Simulation summary

## In2Ga3AsSb4 in R3m
PET-OMat-S (machine-learned potential) results
bulk elastic modulus: 42 GPa

## RhCu₃Al₆ in P3m1, trigonal
PET-OMat-S (machine-learned potential) results
bulk elastic modulus: 111 GPa

## PbTl2Se2O8 in R-3m
DFT (PBEsol) results
bulk elastic modulus: 36 GPa

## Hf3VMoC5 in Cm
PET-OMat-S (machine-learned potential) results
bulk elastic modulus: 253 GPa

## SrBi2S4 in R-3m, on the lattice of CaBi2S4
rev-vdW-DF2 results
bulk elastic modulus: 52 GPa

## YGaO₃ in Pm3̄m, cubic
vdW-DF-C09 results
bulk elastic modulus: 194 GPa

## CsRbMgFeH6 in P3m1
hybrid DFT (HSE06) results
bulk elastic modulus: 23 GPa

## CsCaBi in P4/nmm, tetragonal, at 3 GPa
SevenNet-l3i5 (machine-learned potential) results
bulk elastic modulus: 27 GPa